formula & space group & system & theory & remark & result \\
\hline
ordered In$_{0.5}$Al$_{0.5}$P & #115 & calcium replacing indium, Δμ$_i$ = 0 for all elements, relative to the elemental phases & HSE06 & not checked against measurements & formation energy for E$_F$ in the middle of the band gap -0.23 eV; stable charge state q at midgap E$_F$ -1 e; E$_f$(q = 0, E$_F$ = E$_{VBM}$) 0.68 eV; E$_f$(q = -1, E$_F$ = E$_{VBM}$) 0.91 eV \\
rhombohedral Bi$_2$Se$_3$ & - & lithium replacing bismuth, Δμ$_i$ = 0 for all elements, relative to the elemental phases & r²SCAN+rVV10 with HSE06 band edges & not checked against measurements & formation energy for E$_F$ in the middle of the band gap -0.73 eV; stable charge state q at midgap E$_F$ -2 e \\
cubic La$_2$O$_3$ & - & antimony replacing lanthanum, site 8a, first shell 6 × O at 2.45 Å on average, μ$_i$ = μ$_i$(elemental) & r²SCAN with HSE06 band edges & not checked against measurements & formation energy for E$_F$ in the middle of the band gap 5.80 eV; stable charge state q at midgap E$_F$ 2 e \\
zinc-blende InSb & F-43m & Pb on In's site, with the pure elements as reservoirs & HSE06 & an unsure finite-size correction; not checked against measurements & formation energy for E$_F$ in the middle of the band gap 0.79 eV; stable charge state q at midgap E$_F$ 1 e; E$_f$(q = +1, E$_F$ = E$_{VBM}$) 0.61 eV \\
zinc-blende CdS & #216 & nickel in an interstitial position, Δμ$_i$ = 0 for all elements, relative to the elemental phases & r²SCAN with HSE06 band edges & a lower state may be missing; not checked against measurements & formation energy for E$_F$ in the middle of the band gap 1.05 eV; stable charge state q at midgap E$_F$ 1 e \\
alpha-MoTe$_2$ & - & nitrogen in an interstitial position, Δμ$_i$ = 0 for all elements, relative to the elemental phases & HSE06 & a lower state may be missing; not checked against measurements & formation energy for E$_F$ in the middle of the band gap 2.40 eV; stable charge state q at midgap E$_F$ 0.00 e; E$_f$(q = +1, E$_F$ = E$_{VBM}$) 2.03 eV; E$_f$(q = 0, E$_F$ = E$_{VBM}$) 2.40 eV \\
Si2CN4 & Aea2 & Br on N's site, on the 8b site with 1 C neighbours at a mean 1.21 Å, with the pure elements as reservoirs & rev-vdW-DF2 with HSE06 band edges & not converged with the cell's size; not checked against measurements & formation energy for E$_F$ in the middle of the band gap 2.05 eV; stable charge state q at midgap E$_F$ 0.00 e \\
ordered Mg$_{0.25}$Zn$_{0.75}$Se & #215 & carbon replacing selenium, ordered alloy, under the most favorable growth conditions for the defect, Δμ_C = 0 eV and Δμ_Se = -1.7 eV relative to the elemental phases & r²SCAN with HSE06 band edges & not checked against measurements & formation energy for E$_F$ in the middle of the band gap 3.89 eV \\
ordered Ga$_{0.25}$Al$_{0.75}$P & #215 & copper replacing gallium, chemically ordered alloy, elemental reservoirs (Δμ$_i$ = 0 for all species) & rev-vdW-DF2 with HSE06 band edges & not checked against measurements & formation energy for E$_F$ in the middle of the band gap 2.01 eV; stable charge state q at midgap E$_F$ -1 e \\
ordered Hf$_{0.5}$Zr$_{0.5}$O$_2$ & #65 & copper replacing hafnium, Δμ$_i$ = 0 for all elements, relative to the elemental phases & rev-vdW-DF2 with HSE06 band edges & not checked against measurements & formation energy for E$_F$ in the middle of the band gap 9.12 eV; stable charge state q at midgap E$_F$ -2 e \\
MgZn7Se8 & F-43m & Cu on Mg's site, an ordered alloy, with the pure elements as reservoirs & r²SCAN with HSE06 band edges + a polaron self-interaction correction & not checked against measurements & formation energy for E$_F$ in the middle of the band gap 2.69 eV; stable charge state q at midgap E$_F$ 0.00 e \\
zinc-blende ZnS & F-43m & P on S's site, with the pure elements as reservoirs & rev-vdW-DF2 with HSE06 band edges & not checked against measurements & formation energy for E$_F$ in the middle of the band gap 1.91 eV; stable charge state q at midgap E$_F$ -1 e \\
ordered Ga$_{0.75}$Al$_{0.25}$P & #215 & lanthanum replacing aluminum, chemically ordered alloy, elemental reservoirs (Δμ$_i$ = 0 for all species) & HSE06 & a hybrid suits this metal reservoir poorly; not checked against measurements & formation energy for E$_F$ in the middle of the band gap 1.06 eV; stable charge state q at midgap E$_F$ 0.00 e; E$_f$(q = +1, E$_F$ = E$_{VBM}$) 0.97 eV; E$_f$(q = 0, E$_F$ = E$_{VBM}$) 1.06 eV \\
HfSiO4 & I41/amd & W on Si's site, in the growth that favours it most, with chemical potentials relative to the elements of -0.04 eV for W and -3.03 eV for Si & r²SCAN with HSE06 band edges & not checked against measurements & formation energy for E$_F$ in the middle of the band gap 2.56 eV \\
ordered In$_{0.75}$Al$_{0.25}$As & #215 & bismuth replacing arsenic, chemically ordered alloy, elemental reservoirs (Δμ$_i$ = 0 for all species) & HSE06 & not checked against measurements & formation energy for E$_F$ in the middle of the band gap 1.14 eV; stable charge state q at midgap E$_F$ 0.00 e; E$_f$(q = 0, E$_F$ = E$_{VBM}$) 1.14 eV \\
ordered In$_{0.25}$Al$_{0.75}$P & #215 & silicon replacing phosphorus, chemically ordered alloy, elemental reservoirs (Δμ$_i$ = 0 for all species) & rev-vdW-DF2 with HSE06 band edges & not checked against measurements & formation energy for E$_F$ in the middle of the band gap 2.07 eV; stable charge state q at midgap E$_F$ -1 e \\